First-principles data

compound	system	functional	remark	result
α-cristobalite SiO2(101) surface with 2.4 OSi(CH3)3 and 2.4 OH groups per nm²	surface O atom (bonded to H and Si, and to B of the adsorbate; 3.3 Å below the adsorbate-free surface's top heavy atom) beside intact adsorbed BH3, surface concentration Γ = 0.61 nm⁻²	PBEsol ΔSCF on r2SCAN+rVV10 geometries	its lab check passed, but had no case like this; one of several forms of this termination; at best metastable, as a reacted form is lower	O 1s binding energy (referenced to the vacuum level of the adsorbate-free surface, calibrated to one measured line) 539.23 eV; O 1s binding energy shift relative to the substrate peak 2.01 eV
interstitial O atom in the vicinity of the a-ZrO2/a-Al2O3 interface	2.7 Å into the amorphous Al2O3 from interface 1, bonded to 1 Al + 1 O at charge +2, bonded to 2 Al + 1 Zr at charge -2, Fermi level at the VBM of amorphous ZrO2, against O2 molecules	r2SCAN meta-GGA	one site in one model; not converged with the cell's size; its depth differs with its charge; not checked against measurements	ΔEf, charge state -1 1.76 eV